Calculations on the F_C–C_Si pair in 4H-SiC in P63mc (hk configuration, Si(h) and C(k) sites, total magnetic moment 1 μ_B for q = +2 and 0 μ_B for q = +1) with HSE06 (remark: may be a broken-symmetry spin state; one vibration describes it poorly; such barriers missed their lab check, and real ones can be far lower) yield a Marcus capture barrier (hole capture at charge +1) of 1.03 eV.

With r²SCAN+rVV10, we obtain for a shorted capacitor of wurtzite Al0.67Sc0.33N (0001) on Mo(110) and under Ti-ended TiN(111) (8 cation planes thick, ordered alloy with zigzag chains of the rarer cation, bcc Mo and rock-salt TiN strained to fit the film, abrupt single-domain model, polarized away from the top interface, at the interface that the polarization points toward) (remark: not checked against measurements; the top electrode is strained by up to 5.6%) an areal density of contacts from the film's Sc to the electrode's Mo of 18.1 per nm², a shortest length of contacts from the film's Sc to the electrode's Mo of 2.78 Å and a mean length of contacts from the film's Sc to the electrode's Mo of 3.49 Å.